* dissociation of gaseous Ti(OH)3 into Ti(OH)2 and OH: CCSD(T)//ωB97X-D3(BJ) (remark: not checked against measurements) bond dissociation energy (BDE) at 0 K 5.23 eV
* the gas-phase dissociation AlH(iPr) → AlH + iPr: r2SCAN-D4//ωB97X-D3(BJ) (remark: not checked against measurements) bond dissociation energy (BDE) at 0 K 1.61 eV
* gas-phase dissociation MoO2Cl2(py) → MoOCl2(py) + O, py: pyridine: PBE0-D3(BJ)//ωB97X-D3(BJ) (remark: not checked against measurements; a ground state's spin is unsure) bond dissociation energy (BDE) at 0 K 5.30 eV
* the gas-phase dissociation Ti(vinyl)4 → Ti(vinyl)3 + C2H3: PBE0-D3(BJ)//ωB97X-D3(BJ) (remark: not checked against measurements) bond dissociation energy (BDE) at 0 K 2.54 eV
* the gas-phase dissociation InH3(NMe3) → InH3 + NMe3: CCSD(T)//ωB97X-D3(BJ) (remark: not checked against measurements) bond dissociation energy (BDE) at 0 K 1.00 eV
* gas-phase dissociation ReO2(NMe2) → ReO2 + NMe2: ωB97M-V//ωB97X-D3(BJ) (remark: not checked against measurements) bond dissociation energy (BDE) at 0 K 4.45 eV
* dissociation of gaseous MnI(CO)5 into MnI(CO)4 and CO: B2GP-PLYP-D3(BJ)//ωB97X-D3(BJ) (remark: not checked against measurements) bond dissociation energy (BDE) at 0 K 1.51 eV
* the gas-phase dissociation GaH(NH3) → Ga(NH3) + H: ωB97M-V//ωB97X-D3(BJ) (remark: not checked against measurements) bond dissociation energy (BDE) at 0 K 2.85 eV
* removal of one iodine atom from an isolated InI2 molecule to leave InI: r2SCAN-D4//ωB97X-D3(BJ) (remark: not checked against measurements) bond dissociation energy (BDE) at 0 K 1.18 eV
* gas-phase dissociation ZnMe2(PMe3) → ZnMe2 + PMe3: r2SCAN-D4//ωB97X-D3(BJ) (remark: not checked against measurements) bond dissociation energy (BDE) at 0 K 0.34 eV
* dissociation of gaseous Rh(OAc)3 into Rh(OAc)2 and OAc: ωB97M-V//ωB97X-D3(BJ) (remark: not checked against measurements) bond dissociation energy (BDE) at 0 K 3.01 eV
* gas-phase dissociation TiMeF → TiMe + F: ωB97M-V//ωB97X-D3(BJ) (remark: not checked against measurements) bond dissociation energy (BDE) at 0 K 6.39 eV
* the gas-phase dissociation Hf(NH2) → Hf + NH2: B2GP-PLYP-D3(BJ)//ωB97X-D3(BJ) (remark: not checked against measurements; an atom's spin-orbit lowering may be too small) bond dissociation energy (BDE) at 0 K 4.43 eV
* the gas-phase dissociation FeCl(CO)4 → FeCl(CO)3 + CO: r2SCAN-D4//ωB97X-D3(BJ) (remark: not checked against measurements; a ground state's spin is unsure) bond dissociation energy (BDE) at 0 K 1.29 eV
* the gas-phase dissociation IrCp → Ir + Cp: PBE0-D3(BJ)//ωB97X-D3(BJ) (remark: not checked against measurements; includes a large, rough spin-orbit shift) bond dissociation energy (BDE) at 0 K 2.91 eV
* removal of one chlorine atom from an isolated WOCl4 molecule to leave WOCl3: r2SCAN-D4//ωB97X-D3(BJ) (remark: not checked against measurements) bond dissociation energy (BDE) at 0 K 3.15 eV